DFT results

Task: estimate the GGA-PBE result for the (11-20) rhombohedral SnSiGe2 surface (space group R3m) (4.2-Å-thick slab passivated with hydrogen).
Answer: excess energy per unit surface area vs. the bulk and free H2 molecules 0.251 J m-2